Calculated properties

Within scalar-relativistic Hartree-Fock, the Be–F pair (neutral atoms, isolated) (lowest state found, impact parameter b = 0, vs. E_cm) (remark: not checked against measurements) is found to have a r_min(E = 1000 eV) of 0.1895 Å and a r_min(E = 3000 eV) of 0.0984 Å.